Simulation summary

According to r2SCAN with HSE06 band edges, a bismuth-for-gallium substitution in monoclinic Ga₂O₃ (on the 4i site with 6 O neighbours at a mean 2.00 Å, in the growth that favours it most, with chemical potentials relative to the elements of -1.72 eV for Bi and -3.57 eV for Ga) (remark: not checked against measurements) has a formation energy with Fermi level at valence band top (charge +2) of -2.02 eV, a formation energy with Fermi level at valence band top (charge +1) of -0.20 eV, a formation energy with Fermi level at valence band top (charge 0) of 1.91 eV and a formation energy with Fermi level in mid gap of 1.89 eV.